[DFT-r2SCAN] Cu₂ScO₄ [C2/c], (110) surface plane, terminated by half a plane of Cu over ScO: calculated gap at face = 0.00 eV
[DFT-r2SCAN] CaCuSi4O10 [P4/ncc], (102) surface, ending in O over O and Cu: calculated gap at face = 1.30 eV
[r2SCAN+U] 2H-BaMnO₃ [P6₃/mmc], (213̄0) surface plane, terminated by O over O, Ba and O: calculated gap at face = 1.93 eV
[DFT-r2SCAN] Ag₃AsS₄ [Pmn2₁], (010) surface plane, terminated by 2 S over 2 Ag: calculated gap at face = 0.85 eV
[DFT-r2SCAN] orthorhombic CaHfO3 [Pnma], (001) surface, ending in 2 O over O: calculated gap at face = 4.51 eV
[DFT-r2SCAN] FePSe [P2₁/c], (001) surface plane, terminated by P over Se: calculated gap at face = 0.00 eV
[r2SCAN+rVV10] SnS [Cmc2₁], (150) surface plane, terminated by Sn over S and Sn: calculated gap at face = 1.09 eV
[r2SCAN+U] NiVO₃ [P1̄], (010) surface plane, terminated by O over Ni: calculated gap at face = 1.05 eV
[r2SCAN+rVV10] C₁₀H₁₃O₁₁Pr [P1̄], (100) surface plane, terminated by H (out of CH₂O₂) over H (out of 3 H), 2 O, half a plane of O, 2 H (out of 3 H), H, CHO₂ (out of CH₂O₂) and O (remark: 4f levels left out): calculated gap at face = 3.32 eV
[r2SCAN+rVV10] MgCdSe₂ [R3m], (112̄0) surface plane, terminated by MgCdSe₂ over MgCdSe₂: calculated gap at face = 1.85 eV
[DFT-r2SCAN] RbNaLi₆Si₂O₈ [C2/m], (203̄) surface plane, terminated by Li (out of Li₂Si) over Rb₀.₅O₂ (out of RbNaLi₂O₆), O, LiSi (out of Li₂Si), Li (out of Li₂Si), Rb₀.₅NaLi₂O₄ (out of RbNaLi₂O₆), O, LiSi (out of Li₂Si) and Li₂Si: calculated gap at face = 3.14 eV
[r2SCAN+U] ZnVO₃ [Cmcm], (010) surface plane, terminated by O over ZnV: calculated gap at face = 1.80 eV
[DFT-r2SCAN] Ca₂RuO₄ [Pbca], (001) surface plane, terminated by O over Ca: calculated gap at face = 0.56 eV
[DFT-r2SCAN] Dy₃GaS₆ [Cmc2₁], (010) surface plane, terminated by 2 S over S (remark: 4f levels left out): calculated gap at face = 1.34 eV
[DFT-r2SCAN] rock-salt CaO, (110) surface plane, terminated by CaO over CaO: calculated gap at face = 2.71 eV
[r2SCAN+rVV10] AsO₂ [Pnma], (100) surface plane, terminated by O (out of 3 O) over As, 2 O (out of 3 O) and As: calculated gap at face = 4.10 eV
[r2SCAN+rVV10] BaIn₂As₂ [P2/m], (101̄) surface plane, terminated by In over In and In: calculated gap at face = 0.47 eV
[r2SCAN+rVV10] C₈H₁₈Cu₃N₁₂O₆S₂ [P1̄], (001) surface plane, terminated by H over H, H, C and N: calculated gap at face = 1.09 eV
[DFT-r2SCAN] Y₃InO₆ [R3̄], (101̄1) surface plane, terminated by half a plane of In over YO: calculated gap at face = 0.72 eV
[DFT-r2SCAN] ZnSe₂O₅ [C2/c], (111̄) surface plane, terminated by O over Se: calculated gap at face = 3.48 eV
[DFT-r2SCAN] Ba₂ZnF₆ [I4/mmm], (116) surface plane, terminated by F over half a plane of F and Ba: calculated gap at face = 5.71 eV
[DFT-r2SCAN] HfSiO4 [I41/amd], (101) surface, ending in Hf over 2 O: calculated gap at face = 4.35 eV
[DFT-r2SCAN] cubic HfO₂, (331) surface plane, terminated by O over Hf: calculated gap at face = 4.30 eV
[DFT-r2SCAN] CaMg₂F₆ [C2/m], (201̄) surface plane, terminated by F over Mg: calculated gap at face = 7.46 eV